bare W(110) versus amorphous Si3N4 with 4.3 NH2 and 4.3 NH per nm², initial uptake of triisobutylaluminium with no inhibitor, precursor at 10 Pa by transition-state theory on rev-vdW-DF2//r²SCAN+rVV10 (no better than guessing on published processes) (remark: this method missed its lab check on sticking probabilities; first steps on ideal surfaces, not a film's selectivity; one patch of a glass that a learned potential made; the limits are for a further step that takes 1 s or no time; the slab has a lower form; this approach missed its lab check on selectivity; uptake on Si3N4 is rough; uptake on W(110) may be too high) → lower bound on log10 of the ratio of uptake rates, W(110) to Si<sub>3</sub>N<sub>4</sub>, at 250 °C 0.0, upper bound on log10 of the uptake-rate ratio, W(110) to Si<sub>3</sub>N<sub>4</sub>, at 250 °C 3.5